## (110) surface of molybdenum with a 2×1 superstructure of oxygen in threefold hollows at half-monolayer coverage, surface Mo atom (bonded to 2 O and 10 Mo, and to Mo of the adsorbate; 1.2 Å below the adsorbate-free surface's top heavy atom) beside the adsorbed product of the step MoO2Cl2 → MoO2Cl* + Cl*, coverage 0.89 per nm²
PBEsol ΔSCF on r2SCAN+rVV10 geometries results
remark: its lab check passed, but had no case like this; the product may have lower forms
Mo 3d5/2 binding energy (referenced to the Fermi level, calibrated to one measured line): 228.07 eV
molybdenum 3d5/2 core-electron binding energy shift (ΔCEBE) from the same level in the substrate: 0.17 eV